First-principles data

## amorphous In-Ga-Zn-O (In:Ga:Zn = 2:3:1), O atom (bonded to 1 In, 1 Ga and 2 Zn; 2.91 Å from the defect) at an O vacancy (charge 0; the missing O was bonded to 2 Ga and 1 Zn; nearest metals Ga at 0.9 Å, Ga at 2.0 Å, Zn at 2.2 Å, Zn at 2.9 Å and Ga at 3.2 Å)
LAK on r²SCAN geometries results
remark: such values missed their lab check; a learned potential made the glass; includes a lasting rearrangement of the glass
C_Q (e²qQ/h) of ¹⁷O: 2.72 MHz

## amorphous In-Ga-Zn oxide (In:Ga:Zn = 1:2:1), O atom (bonded to 2 Ga and 1 Zn; 3.55 Å from the defect) at interstitial H (charge +1; as a hydroxyl; nearest metals Ga at 2.4 Å, Ga at 2.4 Å, Zn at 2.6 Å, Zn at 2.7 Å and In at 2.8 Å)
DFT-r2SCAN results
remark: such values missed their lab check; a learned potential made the glass
C_Q (e²qQ/h) of ¹⁷O: 5.79 MHz
quadrupole asymmetry parameter η: 0.29